Simulation summary

## ScGe (space group Cmcm)
LAK results
remark: not checked against measurements
Sharvin conductance per unit area through the (001) plane: 0.781 ×10¹⁵ S/m²
Sharvin conductance per unit area through the (100) plane: 0.226 ×10¹⁵ S/m²
Sharvin conductance per unit area through the (010) plane: 0.321 ×10¹⁵ S/m²
Sharvin conductance per unit area through the (110) plane: 0.250 ×10¹⁵ S/m²
Sharvin conductance per unit area through the (101) plane: 0.582 ×10¹⁵ S/m²
Sharvin conductance per unit area through the (011) plane: 0.734 ×10¹⁵ S/m²

## GaCuZr (space group P63/mmc)
TASK results
remark: not checked against measurements; the lattice has imaginary phonons at 295 K in one or more functionals
(ρ₀λ)_a, constant mean free path: 12.0 ×10⁻¹⁶ Ω m²
ρλ along the c axis at constant λ: 9.06 ×10⁻¹⁶ Ω m²
orientation-averaged ρ₀λ figure of merit in the constant-mean-free-path approximation: 10.8 ×10⁻¹⁶ Ω m²

## reaction Ru(CO)* → Ru* + CO* on Ru(0001) precovered with 9.8 CO per nm², supercell area of 1.02 nm²
rev-vdW-DF2 results
remark: this method missed its lab check on clean surfaces' barriers; an adsorbed state may be short-lived; only an estimate, as no saddle converged
forward activation barrier from the adsorbed reactant: 0.12 eV

## RuAl (space group Pm-3m), Fe on Al's site at the antiphase boundary on (112), with a shift of 1/2[11-1], after sliding sideways from the ideal structure
r2SCAN results
magnetic moment of Fe at the site nearest the fault plane: 2.81 μB
magnetic moment of Fe far from the fault: 2.80 μB

## rutile-phase TiO2 containing 2 Al in place of Ti and 1 vacant O site per 8 formula units, clamped single-domain crystal at 0 K, lowest-energy atomic arrangement found, optimized at zero stress, space group Cm, referred to ideal rutile axes a ≤ b
r2SCAN+rVV10 with PBEsol's Born charges and ε∞ results
remark: this method missed its lab check; a lower form of the rutile cell exists; undoped rutile TiO2 comes out much too soft
large-signal ε_r (E ∥ c, ±1 MV/cm): 66.1
P(1 MV/cm) − P(0) along c in the stiffer sense: 5.53 μC/cm²
dielectric energy density at 1 MV/cm along the stiffer of the ±c directions: 2.67 J/cm³
induced dipole moment per unit volume at 1 MV/cm along +c or −c, whichever is dielectrically softer: 6.01 μC/cm²
stored energy density W at E = 1 MV/cm (E ∥ c, softer sense): 2.99 J/cm³

## H-covered Si(100)-p(2×1) with all dimers doubly occupied (one H per dimer Si), C atom (in C10H10Ni; bonded to H, 2 C and Ni; one of 8 alike) of reacted NiCp2 (inserted into a surface Si-Si bond), surface coverage 0.85 nm⁻²
HSE06 ΔSCF on r2SCAN+rVV10 geometries results
remark: its lab check passed, but had no case like this; other products may be lower
C 1s XPS peak position on a binding-energy scale zeroed at the adsorbate-free surface's vacuum level and calibrated with one measured line: 289.28 eV

## amorphous SiCN:H with a hydrogen content of 39 at.% (simulation cell Si36N22C28H54), reaction Si-C + HF → Si-F + H-C of one molecule with one Si-C bond, for one 1.92 Å Si–C bond selected for low transition-state energy, attacked Si coordinated by 2 N and 2 C, leaving C by 1 H and 3 Si, at 93°, 102° and 146° to the breaking bond
PBE0-D3(BJ) on r2SCAN+rVV10 geometries results
remark: the same calculation in r2SCAN+rVV10 missed its lab check on reaction energies; the glass is a bond-switching model
ΔE_rxn (vs. free molecule + empty glass, negative = favourable): -1.67 eV

## β-Ga2O3 (space group C2/m), Te on O's site, on the O site with 3 Ga neighbours at a mean 1.91 Å, net spin 1 μB at charge +1 and 0 μB at charge 0
HSE06 results
remark: one charge is never the lowest (negative U); such barriers missed their lab check, and real ones can be far lower
classical electron capture barrier at charge +1 from the configuration coordinate diagram: 0.26 eV
nonradiative electron capture barrier in the Marcus approximation, charge state +1 before capture: 0.30 eV

## underdense amorphous InGaZnO4 of density 5.24 g/cm³, O atom (bonded to 1 In, 1 Ga and 2 Zn; 3.61 Å from the defect) at interstitial H (charge -1; as a hydroxyl; nearest metals Ga at 2.5 Å, Ga at 2.7 Å, In at 2.7 Å, Ga at 3.3 Å and Zn at 3.3 Å)
HSE06 on r2SCAN geometries results
remark: such values missed their lab check; a learned potential made the glass; metals trap two of the electrons, and in HSE06 such forms are almost never as stable as charge +1; includes a lasting rearrangement of the glass
¹⁷O quadrupole coupling constant (C_Q): 2.48 MHz

## Ag5RbSe3 (space group P4/nbm), crystal structure from r2SCAN
PBEsol + Boltzmann transport with a constant mean free path results
remark: the same calculation in r2SCAN missed its lab check; its Fermi surface is small, so slight doping could change this greatly; a component's sign depends on the scattering that is assumed; so anisotropic that a polycrystal's value can lie far from the mean
normal Hall coefficient at 295 K (low field along a, negative for n-type conduction): 37.7 ×10⁻¹⁰ m³/C
ordinary weak-field Hall coefficient at 295 K with the field along the c axis (negative for electron-like carriers): 33.0 ×10⁻¹⁰ m³/C
295 K ordinary Hall coeff. (low field, avg. over directions, − for electrons, + for holes): 36.1 ×10⁻¹⁰ m³/C

## one Au atom on a perfect GaSe monolayer without a substrate
rev-vdW-DF2 on r2SCAN+rVV10 geometries results
remark: the same calculation in r2SCAN+rVV10 missed its lab check; may not be converged
penetration transition-state energy vs. free atom: 0.04 eV

## clean monoclinic HfO2(-111) surface, one impact of a neutral 25 eV Cl atom, incident along the normal, on a line that passes 0.80 Å from O 1.2 Å below the top and 1.59 Å from Hf 1.2 Å below the top, slab at 0 K
r2SCAN molecular dynamics results
remark: not checked against measurements; one trajectory, not a mean
relaxed depth of the Cl that stays (below the host's highest atom, negative above it): -0.300 Å
number of the slab's bonds left broken (between the atoms that remain, after relaxing): 3
number of new bonds in the slab (between the atoms that remain, after relaxing): 2

## amorphous Si3N4 surface with 4.3 NH2 nm⁻² and 4.3 NH nm⁻², reaction [C4H10N]H* + Hf(NMe2)4 → [C4H10N]Hf(NMe2)3* + HNMe2 (Hf(NMe2)4 = tetrakis(dimethylamido)hafnium) at a full inhibitor layer of butylamine (bound by BuNH2 → C4H11N*; 1.7 per nm²), less one molecule per cell,, surface cell area 1.16 nm²
rev-vdW-DF2//r2SCAN+rVV10 results
remark: not checked against measurements; its edge-sharing tetrahedra may be unusually reactive; one patch of a glass that a learned potential made; the slab has a lower form
apparent barrier (transition state vs. separated reactants): -0.49 eV
activation barrier relative to the adsorbed state: 0.70 eV
ΔE_rxn (separated reactants → adsorbed products): -1.22 eV
E(separated products) − E(separated reactants): 0.10 eV

## AlN(0001) slab in which three of every four top aluminum atoms carry NH2 and the fourth carries NH3, reaction N-H* + Hf(MeCp)2Me2 → N-Hf(MeCp)2Me* + CH4 (with that N pulled off the surface in the product's settled form, so that the unit has no bond to the surface; Hf(MeCp)2Me2 = dimethylbis(methylcyclopentadienyl)hafnium), 1.00 nm² slab cell, gas phase at 10 Pa
transition-state theory on r2SCAN+rVV10 results
remark: not checked against measurements; a product has no bond to the surface, and might desorb; the polar slab has an unscreened field
Arrhenius activation energy for desorption of the gaseous product at 250 °C: 0.13 eV
log10 A (s⁻¹) for desorption of the gaseous product at 250 °C: 13.0
log10 of the desorption rate constant of the gaseous product in s⁻¹ at 250 °C: 11.8

## bare alpha-Al2O3 (0001), Cl atom (in Cl5Si2; bonded to Si, and to Al of the surface; Cl-Si 2.39 Å, Cl-surface Al 2.39 Å) of reacted Si2Cl6 (split into Cl5Si2 (on Al and O) and Cl (on Al)), surface coverage 0.73 nm⁻²
PBEsol ΔSCF on r2SCAN+rVV10 geometries results
remark: its lab check passed, but had no case like this; other products may be lower
Cl 2p3/2 XPS peak position on a binding-energy scale zeroed at the adsorbate-free surface's vacuum level and calibrated with one measured line: 203.83 eV

## Ta(CO) adsorbed on the Al-terminated Al3Ta(110) surface
r2SCAN+rVV10//rev-vdW-DF2 results
remark: the same calculation in rev-vdW-DF2 missed its lab check
ΔE_form (ref. Ta(s), CH4(g), H2O(g), H2(g)): 3.10 eV